{"formula": "tetragonal Nb2MgSi2", "sg": "P4/mbm", "xc": "PBEsol", "density [g cm⁻³]": 5.60, "Fermi-level density of states [per eV per atom]": 0.68}
{"formula": "rhombohedral Nb3K3RbSbO12", "sg": "R-3m", "xc": "r2SCAN", "density [g cm⁻³]": 4.44, "decomposition energy (negative if stable) [meV/atom]": 41, "cohesive energy [eV atom⁻¹]": 5.44}
{"formula": "monoclinic BaBr2Cl", "sg": "C2/m", "xc": "r2SCAN+rVV10", "dn_avg/dP [10⁻³ per GPa]": 38.75, "maximum acousto-optic figure of merit M_2 for longitudinal waves [10⁻¹⁵ s³/kg]": 163.62, "highest value of the Brillouin figure n⁷p²/(ρv) [10⁻⁹ m² s/kg]": 3347}
{"formula": "tetragonal Be4Rh2SrP2", "sg": "P4/mmm", "case": "element: Rh", "xc": "r2SCAN, with a core hole", "mean Rh 3d5/2 core-level binding energy from core-hole calculations [eV]": 307.48, "site-to-site spread in Rh 3d5/2 binding energy (max − min) [eV]": 0.77}